DFT results

According to r2SCAN on HSE06 geometries, a S-on-O substitution in bixbyite In₂O₃ in Ia-3, #206 (charge +1, spin 1/2, about C1 symmetry, nucleus: S with 4 In at 2.36 to 2.81 Å and 1 O at 2.38 Å, part of the defect and with the most spin) (remark: this charge is never the stable one; the isotropic part lacks core polarization) has an isotropic ³³S hyperfine constant of 82.3 MHz and a b(³³S) [A∥ = a + 2b] of 42.0 MHz.